* isolated neutral N–Re diatomic system, lowest electronic state found, relative to the separated-atom limit: scalar-relativistic CCSD(T) (remark: not checked against measurements) E_int at R = 0.6 Å 429.2 eV, E_int at R = 0.7 Å 240.3 eV
* bare Ru(0001), reaction Hf(NMe2)4 → C8H23HfN4* + H* (by C-H scission; Hf(NMe2)4 = tetrakis(dimethylamido)hafnium) at a full inhibitor layer of thiophene (bound by thiophene → C4H4S*; 2.5 per nm²), 1.57 nm² cell: rev-vdW-DF2//r2SCAN+rVV10 (remark: not checked against measurements) transition-state energy relative to the separated reactants -0.30 eV, activation barrier from the adsorbed state 0.50 eV, shift of the transition-state energy by the inhibitor, inhibited less uninhibited surface, each at its best site 2.54 eV, reaction energy from the separated reactants to the adsorbed products -0.47 eV
* amorphous-phase InGaZnO4, O atom (bonded to 1 In, 1 Ga and 1 Zn; 2.98 Å from the defect) at an O vacancy holding one H (charge -1; as H on metal; the missing O was bonded to 1 In, 2 Ga and 1 Zn; nearest metals Zn at 1.8 Å, Ga at 2.2 Å, Ga at 2.4 Å, In at 2.5 Å and Ga at 2.9 Å): HSE06 on r2SCAN geometries (remark: such values missed their lab check; a learned potential made the glass; it may ionize in a larger cell; metals trap two of the electrons, and in HSE06 such forms are almost never as stable as charge +1; includes a lasting rearrangement of the glass) nuclear quadrupole coupling constant C_Q of ¹⁷O 5.36 MHz
* TiBr4* on Si-terminated C54-TiSi2(111) precovered by Ti* at 17.6 nm⁻², cell cross-section 1.36 nm^2: r2SCAN+rVV10//rev-vdW-DF2 (remark: the same calculation in rev-vdW-DF2 missed its lab check on clean surfaces; the program warned about an electronic state; it may split as it lands) energy of adsorption (negative = exothermic) -6.29 eV
* interstitial Na solute atom in hydrogenated amorphous silicon carbonitride SiCN:H (39% H), net charge +1, mean of the cells: r2SCAN+rVV10 on r2SCAN geometries (remark: not checked against measurements; the glass is a bond-switching model) barrier for 10 Å migration out of its deepest site 0.85 eV
* gas-phase reaction NH3 + cyclo[OSiH2OSiH2OSiH2OSiH2] → NH2SiH2OSiH2OSiH2OSiH2OH, second reactant: a molecular model of a siloxane ring of four Si; surface modeled: silica: PW6B95-D3(BJ)//ωB97X-D3(BJ) (remark: not checked against measurements) ΔH‡(298 K) relative to separated reactants on the singlet surface 116.4 kJ/mol
* the gas-phase dissociation BH2(tBu) → BH(tBu) + H: ωB97M-V//ωB97X-D3(BJ) (remark: not checked against measurements) bond dissociation energy at 0 K 4.50 eV
* tetragonal molybdenum silicide MoSi2 (I4/mmm), free-standing [110] nanowire (d = 0.47 nm), 6 atoms per unit cell, composition Mo2Si4, T = 300 K, transport along the wire axis: PBEsol on rescaled r2SCAN geometries (remark: not checked against measurements; partly reconstructed from the ideal cut; functionals differ widely on its moments; its moments gain little, and may vanish with more k-points; very sensitive to the Fermi level) ballistic Landauer conductance 1.31 G₀, ballistic conductance per unit cross-sectional area 0.575 ×10¹⁵ S/m², ballistic conductance per unit area relative to bulk 4.73, CRTA conductivity divided by the bulk value at identical τ 3.22
* wurtzite Al0.67Sc0.33N(0001) capacitor with short-circuited Al(111) electrodes, 8 cation planes thick, ordered alloy with zigzag chains of the rarer cation, fcc Al strained to fit the film, abrupt single-domain model, with 2/3 N added for each outermost cation at its top interface, polarized away from the top interface: LDA on r2SCAN+rVV10 geometries (remark: not checked against measurements; an electrode reconstructed) Ez in the film (+z along the out-of-plane polarization) 0.4 MV/cm
* θ-CuAl2 with P substituted on Al sites at the (112)[1-10] symmetric tilt grain boundary, solute concentration at the boundary of 1 atom/0.83 nm²: DFT (r2SCAN) (remark: not checked against measurements) solute segregation energy to the energetically preferred site from a substitutional site in bulk CuAl2 (negative if bound) -0.28 eV
* gas-phase dissociative ionization e⁻ + CuCl(py) → CuCl + pyridine⁺ + 2 e⁻, py: pyridine: ωB97M-V//ωB97X-D3(BJ) (remark: not checked against measurements) thermochemical threshold Eth(0 K) 10.96 eV
* pristine Mo(110), reaction Mo(NtBu)2(NMe2)2 → Mo(NtBu)(NMe2)2* + NtBu* (Mo(NtBu)2(NMe2)2 = bis(tert-butylimido)bis(dimethylamido)molybdenum) at a full inhibitor layer of aniline (bound by aniline → C6H6N* + ½ H2; 2.6 per nm²), simulation cell cross-section 1.54 nm²: rev-vdW-DF2//r2SCAN+rVV10 (remark: not checked against measurements; from a constrained structure, not a true saddle; its electronic state is in doubt) transition-state energy relative to the separated reactants 6.59 eV, activation barrier from the adsorbed state 7.35 eV, shift of the transition-state energy by the inhibitor, inhibited less uninhibited surface, each at its best site 10.79 eV
* amorphous Si3N4, surface groups: 4.3 NH2/nm² + 4.3 NH/nm², reaction BuSH → SBu* + H* (by S-H scission, opening one of the surface's Si-N bonds; BuSH = butanethiol), simulation cell cross-section 1.16 nm²: rev-vdW-DF2//r2SCAN+rVV10 (remark: not checked against measurements; its edge-sharing tetrahedra may be unusually reactive; one patch of a glass that a learned potential made; the slab has a lower form) reaction energy from the separated reactants to the adsorbed products -0.67 eV
* the gas-phase protolysis PtCl2(CO)2 + HN(CH3)2 → Pt(N(CH3)2)Cl(CO)2 + HCl: PBE0-D3(BJ)//ωB97X-D3(BJ) (remark: the same calculation in ωB97M-V missed its lab check on transition metals' reaction enthalpies) heat of reaction ΔH at 298 K 83.3 kJ/mol
* clean NiAl(110), C atom (bonded to H and C, and to Al and 2 Ni of the surface; one of 2 alike) of intact adsorbed C2H2, 1.08 nm⁻² coverage: r2SCAN on r2SCAN+rVV10 geometries net Bader charge of the carbon atom in the ground state -0.75 e, Bader atomic charge q(C) in the core-hole final state, hole charge counted -1.50 e, screening electrons gained by the adsorbate with the core hole (Bader count, which overstates charge transfer) 0.81
* OH-for-Se substitution in a free-standing octahedral (1T) SnSe2 monolayer: hybrid DFT (HSE06) charge state with the lowest formation energy at midgap EF 1 e, maximum stable charge state 1 e, stable charge state, min. 0.00 e